{"formula": "GeSb4Se4", "sg": "P-3m1", "xc": "r²SCAN+D4", "ΔEf [eV atom⁻¹]": -0.2}